When the Pt interstitial in ZnO is calculated with DD-RSH-CAM (remark: this charge state isn't settled), the r_min(Pt–O), charge state q = +4 is 2.02 Å and the r_min(Pt–O), charge state q = +2 is 2.02 Å. When a pair of neutral K and Rb atoms in vacuum (pair energy minus the sum of the isolated-atom energies, lowest state found) is calculated with scalar-relativistic CCSD(T) (remark: not checked against measurements), the energy relative to the separated atoms at R = 2.6 Å is 0.792 eV, the energy relative to the separated atoms at R = 2.8 Å is 0.333 eV, the energy relative to the separated atoms at R = 3 Å is 0.034 eV, the energy relative to the separated atoms at R = 3.25 Å is -0.215 eV and the energy relative to the separated atoms at R = 3.5 Å is -0.372 eV. We ran HSE06 ΔSCF on r²SCAN+rVV10 geometries on a Cl atom (bonded to Mo) of intact adsorbed MoO2Cl2 on bare monoclinic HfO2(001) (coverage 0.95 per nm²) (remark: its lab check passed, but had no case like this; the surface is metastable, as it has a lower form; partly dissociated, with a bond stretched by over 18%; at best metastable, as a reacted form is lower; a bond of the surface opens) and found that its chlorine 2p3/2 ionisation energy referred to the adsorbate-free surface's vacuum level after calibration against a single measured line is 203.89 eV. When H_i (intralayer) in free-standing monolayer 1T-ZrS2 is calculated with HSE06 (remark: the same atoms are lower as another defect; a carrier spreads over the cell; such sites, shapes and spins missed their lab check), the net spin polarization N_↑ − N_↓ in the 0 charge state is 1 μB, the separation between the H atom and its closest neighbour, S, for q = 0 is 1.38 Å and the Bader charge of the H atom in charge state 0 is -0.13 e. When a C atom (bonded to 3 H and C) of gaseous ethylamine (EtNH2) (free gas-phase molecule) is calculated with r²SCAN+rVV10, the d_C-H is 1.09 Å and the bond length d(C-C) is 1.52 Å. We ran PBE0-D3(BJ) on r²SCAN+rVV10 geometries on the reaction Ca-O + H2O → Ca-OH + H-O of one molecule with one Ca-O bond in glassy CaMgSi2O6 (at one 2.56 Å bond picked as typical, with the attacked Ca bonded to 7 O, and the leaving O to 1 Si, 1 Mg and 2 Ca at angles of 92°, 93° and 96° to the bond) (remark: a learned potential made the glass; the molecule falls apart with no barrier) and found that its computed band gap E_g of the simulation cell (Γ point, product) is 6.57 eV. We ran PBE0-D3(BJ)//ωB97X-D3(BJ) on the MoF2Cl + F⁻ channel of DEA to gaseous MoF3Cl (remark: not checked against measurements) and found that its thermochemical onset at 0 K is 1.28 eV. We ran RPBE//rev-vdW-DF2 on bond scission in adsorbed NHNH to give 2 NH* on Ir(111) and found that its E_a from the adsorbed reactant is 1.21 eV and its apparent activation energy relative to the gas-phase reactant is -0.07 eV.